Cu substituting for Ni at the Σ5 (210)[001] symmetric tilt grain boundary in NiAl with the CsCl structure, ground-state solute position, one solute per 0.73 nm² of boundary by r2SCAN meta-GGA => shortest Cu-Ni distance from the solute 2.45 Å, shortest Cu-Al distance from the solute 2.45 Å, Q$_{Bader}$(Cu solute) -1.12 e, V$_{Voronoi}$ of the Cu solute 12.5 Å³